rev-vdW-DF2 gives tin gold hydride (SnAu₂H₈) [P1̄, No. 2] (+0.8% axial strain in the [100] direction) a ΔE vs. the undeformed cell of -0.006 meV/atom and a σ_uniaxial (tensile > 0) of 0.234 GPa.

r²SCAN gives In3SbAs2 [Imm2] an enthalpy of formation of -0.33 eV/atom.